Simulation summary

Hg4SeTe3 in P3m1, on the lattice of Hg4STe3
functional: r²SCAN
nearest-neighbor distance averaged over all atoms: 2.758 Å
mean Se-site bond distance (CN = 4): 2.709 Å

SrNiCuSi in R3m, No. 160, lattice fixed to that of SrNiCuGa
functional: r²SCAN
nearest-neighbor distance averaged over all atoms: 2.561 Å
mean Si-site bond distance (CN = 6): 2.444 Å

Sr2HfO4 in Pbam, +3% biaxial strain in the (001) plane, other dimensions held
functional: HSE
nearest-neighbor distance averaged over all atoms: 2.235 Å
shortest O nearest-neighbour distance: 2.088 Å
longest O bond length in the first coordination shell: 2.174 Å

ordered In$_{0.5}$Ga$_{0.5}$S in I4/mcm, No. 140, lattice fixed to that of InAlS$_{2}$
functional: GGA-PBEsol
nearest-neighbor distance averaged over all atoms: 2.440 Å
mean Ga-site bond distance (CN = 4): 2.283 Å

WTaCu2 in P-6m2, on the lattice of TiTaCu2
functional: r²SCAN
nearest-neighbor distance averaged over all atoms: 2.737 Å
mean W-site bond distance (CN = 12): 2.739 Å

Zr$_{2}$TaSiC$_{4}$ in P3m1, No. 156, +3% biaxial strain in (11$\bar{2}$0), no Poisson relaxation
functional: r²SCAN
nearest-neighbor distance averaged over all atoms: 2.077 Å
shortest C nearest-neighbour distance: 2.001 Å
longest C bond length in the first coordination shell: 2.254 Å

ZrTiNb$_{2}$N$_{2}$ in Pm, No. 6, lattice fixed to that of ZrTiMo$_{2}$N$_{2}$
functional: r²SCAN
nearest-neighbor distance averaged over all atoms: 2.110 Å
mean Nb-site bond distance (CN = 3): 2.144 Å

MnZn3Te4 in P-42m, +1.6% biaxial strain in the (110) plane, other dimensions held
functional: HSE
nearest-neighbor distance averaged over all atoms: 2.703 Å
shortest Zn nearest-neighbour distance: 2.694 Å
longest Zn bond length in the first coordination shell: 2.706 Å

Nb5Ir in Cmmm, on the lattice of V5Ir
functional: r²SCAN
nearest-neighbor distance averaged over all atoms: 2.547 Å
first-shell ⟨d⟩ at the Nb site: 2.672 Å

Ni$_{2}$Si$_{3}$ in P6$_{3}$/mmc, No. 194, lattice fixed to that of Pt$_{2}$Si$_{3}$
functional: GGA-PBEsol
nearest-neighbor distance averaged over all atoms: 2.475 Å
mean Ni-site bond distance (CN = 8): 2.522 Å

Pd4CuIn in P3m1, on the lattice of Ag4CuIn
functional: GGA-PBEsol
nearest-neighbor distance averaged over all atoms: 2.770 Å
mean Pd-site bond distance (CN = 12): 2.873 Å

Rb$_{2}$Ga$_{2}$SiGe in P$\bar{6}$m2, No. 187, +3% biaxial strain in (0001), no Poisson relaxation
functional: HSE
nearest-neighbor distance averaged over all atoms: 2.952 Å
shortest Ge nearest-neighbour distance: 2.511 Å
longest Ge bond length in the first coordination shell: 2.511 Å

CuAuSn in F$\bar{4}$3m, No. 216, lattice fixed to that of CuInSn
functional: r²SCAN
nearest-neighbor distance averaged over all atoms: 2.751 Å
mean Au-site bond distance (CN = 4): 2.751 Å

AlSbO$_{3}$ in R3m, No. 160
functional: r²SCAN
nearest-neighbor distance averaged over all atoms: 1.891 Å
lattice parameter along the a axis: 5.387 Å
c-axis length: 6.771 Å
mean Al-site bond distance (CN = 6): 1.939 Å

LiAlSn in F$\bar{4}$3m, No. 216, lattice fixed to that of LiAlGe
functional: GGA-PBEsol
nearest-neighbor distance averaged over all atoms: 2.579 Å
mean Sn-site bond distance (CN = 8): 2.579 Å

Ba$_{3}$FeBi$_{2}$O$_{9}$ in P$\bar{3}$m1, No. 164, +4.5% shear, axes [11$\bar{2}$0] and [1$\bar{1}$00]
functional: r²SCAN
nearest-neighbor distance averaged over all atoms: 2.234 Å
shortest Fe nearest-neighbour distance: 1.968 Å
longest Fe bond length in the first coordination shell: 2.068 Å